1. MnCo (Imma): r²SCAN elastic stiffness constant C11 208 GPa, elastic stiffness constant C12 93.8 GPa, elastic stiffness constant C13 109 GPa, elastic stiffness constant C22 285 GPa, elastic stiffness constant C23 34.2 GPa, elastic stiffness constant C33 284 GPa
2. Ti3TaMn2 (P4/mmm): r²SCAN elastic stiffness constant C11 226 GPa, elastic stiffness constant C12 79.7 GPa, elastic stiffness constant C13 84.8 GPa, elastic stiffness constant C33 188 GPa, elastic stiffness constant C44 42.6 GPa, elastic stiffness constant C66 33.6 GPa
3. Gd4Sb3 (I-43d): r2SCAN+rVV10 elastic stiffness constant C11 136 GPa, elastic stiffness constant C12 36.1 GPa, elastic stiffness constant C44 30.7 GPa
4. Co3Sn5Ge (C2/m): r²SCAN elastic stiffness constant C44 41.1 GPa, elastic stiffness constant C55 57.0 GPa, elastic stiffness constant C66 33.1 GPa, elastic stiffness constant C15 -26.0 GPa, elastic stiffness constant C25 27.9 GPa, elastic stiffness constant C35 -23.0 GPa
5. Cu5Sn (C2/m): r²SCAN elastic stiffness constant C46 -3.2 GPa
6. C8H2O3Br2 (P-1): r2SCAN+rVV10 elastic stiffness constant C11 27.3 GPa, elastic stiffness constant C12 9.1 GPa, elastic stiffness constant C13 15.0 GPa, elastic stiffness constant C22 16.3 GPa, elastic stiffness constant C23 4.3 GPa, elastic stiffness constant C33 36.1 GPa
7. Ag2MgGeS4 (Pmn2_1): r²SCAN elastic stiffness constant C44 13.9 GPa, elastic stiffness constant C55 15.0 GPa, elastic stiffness constant C66 13.4 GPa
8. CsSi(P2O7)F (P2_1): r²SCAN elastic stiffness constant C46 0.0 GPa
9. C12H10CoN4O6V2 (P-1): r2SCAN+rVV10 elastic stiffness constant C11 36.2 GPa, elastic stiffness constant C12 18.8 GPa, elastic stiffness constant C13 29.2 GPa, elastic stiffness constant C22 55.2 GPa, elastic stiffness constant C23 15.6 GPa, elastic stiffness constant C33 76.4 GPa
10. Rb2PtSe2 (Immm): r2SCAN+rVV10 elastic stiffness constant C44 16.2 GPa, elastic stiffness constant C55 7.4 GPa, elastic stiffness constant C66 26.6 GPa
11. SrAs2Se4 (P1): r2SCAN+rVV10 elastic stiffness constant C24 1.0 GPa, elastic stiffness constant C25 1.3 GPa, elastic stiffness constant C26 0.3 GPa, elastic stiffness constant C34 0.2 GPa, elastic stiffness constant C35 0.7 GPa, elastic stiffness constant C36 0.2 GPa
12. K4BeP2 (R-3m): r2SCAN+rVV10 elastic stiffness constant C11 36.3 GPa, elastic stiffness constant C12 12.8 GPa, elastic stiffness constant C13 8.1 GPa, elastic stiffness constant C33 50.8 GPa, elastic stiffness constant C44 4.5 GPa, elastic stiffness constant C14 1.2 GPa
13. Ba2Mg3F10 (C2/m): r²SCAN elastic stiffness constant C46 3.1 GPa
14. Ta3NiB3 (Cmcm): r²SCAN elastic stiffness constant C44 194 GPa, elastic stiffness constant C55 227 GPa, elastic stiffness constant C66 234 GPa
15. Sr2Ni(SeO3)3 (P-1): r2SCAN+U elastic stiffness constant C11 75.5 GPa, elastic stiffness constant C12 30.8 GPa, elastic stiffness constant C13 43.3 GPa, elastic stiffness constant C22 72.4 GPa, elastic stiffness constant C23 33.4 GPa, elastic stiffness constant C33 81.5 GPa
16. K2MnF5·H2O (P2_1/m): r2SCAN+U elastic stiffness constant C44 12.4 GPa, elastic stiffness constant C55 7.4 GPa, elastic stiffness constant C66 18.1 GPa, elastic stiffness constant C15 1.7 GPa, elastic stiffness constant C25 3.1 GPa, elastic stiffness constant C35 2.5 GPa
17. VRe2O9 (Cmc2_1): r2SCAN+U+rVV10 elastic stiffness constant C11 109 GPa, elastic stiffness constant C12 29.4 GPa, elastic stiffness constant C13 22.2 GPa, elastic stiffness constant C22 52.5 GPa, elastic stiffness constant C23 16.9 GPa, elastic stiffness constant C33 55.3 GPa
18. Sr2CoN2 (C2/m): r²SCAN elastic stiffness constant C46 -2.3 GPa
19. LaAg2F6 (C2/m): r²SCAN (remark: elastically unstable) elastic stiffness constant C46 4.4 GPa
20. SrSc5Al3 (P63/mcm): r²SCAN elastic stiffness constant C11 126 GPa, elastic stiffness constant C12 43.3 GPa, elastic stiffness constant C13 24.3 GPa, elastic stiffness constant C33 106 GPa, elastic stiffness constant C44 43.6 GPa
21. Rb6Si10O23 (Amm2): r²SCAN elastic stiffness constant C11 99.7 GPa, elastic stiffness constant C12 -0.7 GPa, elastic stiffness constant C13 5.4 GPa, elastic stiffness constant C22 95.4 GPa, elastic stiffness constant C23 34.8 GPa, elastic stiffness constant C33 88.1 GPa
22. double perovskite Ca3ReO6: r²SCAN elastic stiffness constant C46 0.1 GPa
23. Hf2AlSn (P2_1/m): r²SCAN elastic stiffness constant C44 111 GPa, elastic stiffness constant C55 31.3 GPa, elastic stiffness constant C66 46.5 GPa, elastic stiffness constant C15 -11.4 GPa, elastic stiffness constant C25 7.9 GPa, elastic stiffness constant C35 -22.2 GPa
24. SrLu2O4 (Pnma): r²SCAN elastic stiffness constant C11 206 GPa, elastic stiffness constant C12 73.3 GPa, elastic stiffness constant C13 75.1 GPa, elastic stiffness constant C22 301 GPa, elastic stiffness constant C23 90.8 GPa, elastic stiffness constant C33 252 GPa